Lu atom adsorbed on Al-terminated C15-Al2Lu(111), ideal cut, lowest-energy termination
functional: RPBE + transition-state theory with r2SCAN vibrations
remark: the same calculation in r2SCAN missed its lab check on pure metals' adatoms
log10 of the defect's own diffusion coefficient in cm²/s at 300 °C: -15.3
log10 of the surface mass-transport diffusivity δD in cm³/s at 100 °C (stoichiometric crystal): -36.6
log10 of the surface mass-transport diffusivity δD in cm³/s at 300 °C (stoichiometric crystal): -27.2
log10 of the surface mass-transport diffusivity δD in cm³/s at 400 °C (stoichiometric crystal): -24.6